- (0 1 0) Ni4H3 surface [Cmmm, No. 65]: DFT-r2SCAN surface energy σ 1.67 J/m^2
- (1 0 1) CaTiPd2Bi2 surface [I-42d, No. 122]: DFT-r2SCAN surface energy σ 0.97 J/m^2
- (1 0 1) AlBN2 surface [I-42d, No. 122]: DFT-r2SCAN surface energy σ 2.54 J/m^2
- ScGa2RhO6 [Cm], (100) surface: DFT-r2SCAN surface energy σ 0.92 J/m^2
- (0 0 1) AgIn5Te8 surface [P-42m, No. 111]: r²SCAN+rVV10 (remark: may be polar) surface energy σ 0.36 J/m^2
- (1 0 0) BaLaGa3O7 surface [Cmm2, No. 35]: DFT-r2SCAN surface energy σ 1.27 J/m^2
- (11-23) ordered W0.5Mo0.5O3 surface [R3, No. 146]: r²SCAN+U (remark: may be polar) surface energy σ 1.05 J/m^2
- ScSbSe [P4/nmm], (001) surface: DFT-r2SCAN surface energy σ 0.48 J/m^2